LC-ωPBE-D3(BJ)/SMD//B3LYP-D4 run on the aqueous cleavage of the Si-N bond of Si(OH)3-NHBH2 (a cluster model of SiBN) by HF2⁻, 3 further explicit waters, etchant at 1 mol/L, associative path (remark: this method missed its lab check; in ωB97M-V/SMD it lies below a neighboring minimum, so is no barrier from that side) finished: G(TS2) − G(separated reactants) for H transfer at 25 °C = 66.4 kJ/mol